First-principles data

r2SCAN+rVV10 predicts that O adsorbed on clean RuAl(110), coverage 12.0 nm⁻² (1.00 nm² cell) (remark: a rebuilt layer, which a real surface needn't reach; r2SCAN+rVV10's magnetism here may be an artefact) has an average Bader charge of added O bonded to 3 Al, at least one of which lies more than 0.6 Å above it of -1.76 e and a d_avg(O–Al) for introduced O bound to 3 Al (the highest of them more than 0.6 Å above that O) of 1.820 Å. r2SCAN+rVV10 gives hydroxylated bixbyite Y₂O₃(111) (3.1 bridging OH/nm²) after adsorption of 4.1 HCl/nm² (1.94 nm² cell) (remark: a rebuilt layer, which a real surface needn't reach) a Bader charge state (average net charge) of newly added H attached to 1 O of 0.59 e and a mean H-O bond length for added hydrogen bonded to 1 O of 0.970 Å. r2SCAN+rVV10 predicts that initially unpassivated silicon (111), 2×2 adatom model with rest atoms, after adsorbing 2.6 fluorine atoms per nm² (1.53 nm² cell) (remark: a rebuilt layer, which a real surface needn't reach) has a Bader charge state (average net charge) of newly added F attached to 1 Si of -0.88 e and a mean F-Si bond length for added fluorine bonded to 1 Si of 1.609 Å. r2SCAN+rVV10 predicts that a rearranged form of bare monoclinic ZrO2(001), after replacing 0.9 O per nm² by 2 Br each (1.07 nm² cell) has a Bader charge state (average net charge) of newly added Br attached to 2 Zr of -0.68 e and a mean Br-Zr bond length for added bromine bonded to 2 Zr of 2.785 Å.